Computed values

Calculations on TbRh2Si2 (I4/mmm) with DFT-r2SCAN yield a nearest-neighbour bond length d(Rh–Si) of 2.39 Å and a nearest-neighbour bond length d(Tb–Si) of 3.11 Å.
Calculations on Ag2PbNpI8 (P-1) with r2SCAN+U yield a V/N of 42.0 Å3/atom.
With r2SCAN+U, we obtain for Rb2NaCrO4 (P2_1) a nearest-neighbour bond length d(Cr–O) of 1.69 Å, a nearest-neighbour bond length d(Na–O) of 2.27 Å and a nearest-neighbour bond length d(Rb–O) of 2.82 Å.
Calculations on TaPd6Ag3 (P2_1/m) with DFT-r2SCAN yield an average Bader volume per Ta atom of 12.7 Å^3, an average Bader volume per Pd atom of 16.4 Å^3 and an average Bader volume per Ag atom of 16.0 Å^3.